## *CH₃CH₂CH₂C → *CH₃CH₂CHC + *H over Ru(101̄1)
harmonic transition-state theory on rev-vdW-DF2 results
remark: this method missed its lab check on barriers
log10(k_f/s⁻¹) at 200 °C: 8.8
log10(k_f/s⁻¹) at 300 °C: 9.6
log10(k_f/s⁻¹) at 400 °C: 10.1
300 °C reverse rate constant per site at unit coverages, log10(k/s⁻¹): 7.8

## gas-phase reaction MgEt2 + NH3 → MgEt(NH2) + C2H6
r2SCAN-D4//PBE0-D3(BJ) results
remark: not checked against measurements; the barrier from the reactants' complex may be much higher
enthalpy of activation, ΔH‡, at T = 298 K for a single step, with separated reactants as the zero of enthalpy: -15.8 kJ/mol

## ZB InP, Ti dopant on an In site (TiIn), ground-state configuration in each charge state
DFT-HSE06 results
isotropic elastic dipole in charge state +1 with the Fermi level at the VBM (positive for lattice expansion): -2.8 eV

## reaction Ta((CH3)3CN)(N(CH3)2)3* → Ta((CH3)3CN)(N(CH3)2)2* + N(CH3)2* on Si-terminated TaSi2(10-12)
RPBE//rev-vdW-DF2 results
remark: this method puts whole depositions too far uphill
reaction energy E_rxn, non-interacting separate adsorbates: -1.04 eV

## MoO₂Cl₂* → MoOCl₂* + O* on Mo(321) already carrying 10.8 × 10¹⁴ H adatoms/cm², A = 1.11 nm²
RPBE//rev-vdW-DF2 results
remark: the layer rearranges into a higher form than its reference, and a lower one may exist
saddle-point energy with respect to the gaseous reactant: -1.76 eV
transition-state destabilisation relative to the clean surface, both energies referenced to the gas (positive = less stable): 2.09 eV

## gaseous Pt(CH3)3Cl
ωB97X-D3(BJ) results
dipole moment: 4.31 D

## wurtzite AlN (P63mc), Zr on Al's site, net spin 1 μB at charge 0 and 2 μB at charge -1
DFT-r2SCAN results
remark: this method missed its lab check
acceptor ionization energy (1-/0): 4.65 eV
transition level ε(1-/0) measured down from the CBM: 0.26 eV

## monoclinic HfO2 (P21/c), Al on Hf's site next to interstitial H, in its lowest form at each charge
DFT-r2SCAN results
remark: not checked against measurements
transition level ε(2-/0) measured from the VBM: 3.61 eV
pressure derivative of the (0/-2) level position above the valence-band maximum: 8 meV/GPa
∂(E_CBM − ε(0/-2))/∂P: -2 meV/GPa

## a free-standing (001) film of 6 cation layers cut from β (C2/m) Ga2O3, indexed on a 12.2 × 3.0 × 5.8 Å cell, 2×1 cell, with 1 × (O added as a peroxide) on each face per 37 Å² cell
r2SCAN+rVV10 results
remark: not checked against measurements
tensile surface stress along the 6.08 Å in-plane lattice vector (compression negative): 3.45 N/m
surface stress perpendicular to the 6.08 Å cell edge (tensile positive): 2.74 N/m
magnitude of the surface shear stress along the 6.08 Å cell edge: 0.07 N/m

## unimolecular gas-phase decomposition of the rearranged CHClBrI monocation to CHClBr⁺ + I
ωB97M-V//ωB97X-D3(BJ) results
remark: not checked against measurements
fragmentation energy at 0 K: 0.40 eV

## bare W(110) slab, reaction HfCp(NMe2)3 → C11H22HfN3* + H* (by C-H scission; HfCp(NMe2)3 = (cyclopentadienyl)tris(dimethylamido)hafnium) at a full inhibitor layer of pyridine (bound by pyridine → C5H4N* + ½ H2; 4.7 per nm²), 10 Pa gas pressure, 1.48 nm² cell
transition-state theory on rev-vdW-DF2//r2SCAN+rVV10 results
remark: not checked against measurements; with estimated vibrations
Arrhenius activation energy of the reaction from the adsorbed state at 250 °C: 2.85 eV
log10 k_fwd (k_fwd in s⁻¹, adsorbed reactant) at 250 °C: -19.3
decadic logarithm of the reaction probability per incident molecule at 250 °C: -33.7

## rhombohedral Pb₂ZrTiO₆ (R3m), La dopant on a Pb site (LaPb), site 3a, first coordination shell 9 × O, average site–O distance 2.77 Å
DFT-r2SCAN results
net atomic charge of La from Bader analysis, defect charge state +1: 2.20 e

## alpha-Al₂O₃, Si dopant on an Al site (SiAl), charge 0, spin 1/2, about C3 symmetry, nucleus: O with 3 Al at 1.80 to 1.92 Å, 2.32 Å from the atom with the most spin, mean of 3 alike
DFT-HSE06 results
remark: this charge is never the stable one
atomic p spin population ρ_p (PAW sphere): 0.055 electrons

## fcc Cu Σ5 (210)[001] symmetric tilt grain boundary with O segregant, interstitial solute, N/A = 1.17 nm⁻²
r2SCAN + Landauer transport results
remark: this method missed its lab check on pure metals' clean boundaries
impurity-induced excess boundary resistance (resistance × area): 0.127 fΩ m²
AR: 0.269 fΩ m²
average electron reflection coefficient: 23.8 %
Landauer conductance per unit area: 0.8825 ×10¹⁵ S/m²

## bare Cu(111) vs. a-SiO₂ (4.1 OH/nm²), initial uptake of MoCl5 after the inhibitor acetylacetone (enol) (100 Pa; a layer with a one-molecule gap in each cell wherever it stays), P_prec = 10 Pa
transition-state theory on rev-vdW-DF2//r2SCAN+rVV10 (no better than guessing on published processes) results
remark: this method missed its lab check on sticking probabilities; first steps on ideal surfaces, not a film's selectivity; one patch of a glass that a learned potential made; the slab has a lower form; this approach missed its lab check on selectivity; uptake on Cu(111) may be too high; uptake on SiO2 may be too low
log10 of the uptake rate ratio of Cu(111) to SiO₂ at 250 °C: 2.0
log10 of the uptake rate ratio of Cu(111) to SiO₂ at 400 °C: 2.5
log10 of the uptake rate ratio of Cu(111) to SiO₂ at 550 °C: 1.9

## layered hexagonal GaN alloyed with Sc (58.3% of the cation sublattice), flat layers imposed, relaxed lattice parameters and positions (zero stress), one Sc₂₈Ga₂₀N₄₈ SQS, no configurational averaging
HSE06 on r2SCAN+rVV10 geometries results
remark: this method missed its lab check
computed VBM–CBM gap (counting any defect levels): 2.5 eV